First-principles data

With r2SCAN+rVV10, we obtain for FE-phase HfO2 (Pca21) with [Y] = 12.5% of cation sites, compensating [V_O] = 3.12% of O sites and the dopants filling consecutive cation c-planes one by one (stress-free, Hf28Y4O62 cell) (remark: a more distorted form of the stress-free polar phase is lower) a mean static permittivity (at fixed strain) of 21.2, a static permittivity along the long axis a (at fixed strain) of 18.7, a static permittivity along b (at fixed strain) of 21.9 and a static permittivity along the polar axis c (at fixed strain) of 22.9.
With LDA, we obtain for charge-compensated Ba-doped tetragonal ZrO2 (P42/nmc) with Ba on 3.12% of cation sites and vacancies on 1.56% of O sites (clamped to the polar phase's (001) plane at -1% biaxial strain, in its own lowest orientation, one quasi-random Zr31BaO63 cell) (remark: the same calculation in r2SCAN+rVV10 missed its lab check; linear only in small fields) a mean static permittivity (at fixed strain) of 44.2, a static permittivity normal to the film (at fixed strain, with its fourfold axis in the film's plane) of 56.5, a lowest principal static permittivity (at fixed strain) of 22.5, a middle principal static permittivity (at fixed strain) of 45.8 and a highest principal static permittivity (at fixed strain) of 64.3.